Compound; System; Functional; Net spin on all the As atoms [electrons]; Net spin on all the Ga atoms [electrons]
cubic gallium monoarsenide; (v_Ga + As_Ga) complex, q = -2, S = 1/2, approximate Cs symmetry; PBEsol on HSE06 geometries; 0.78; 0.22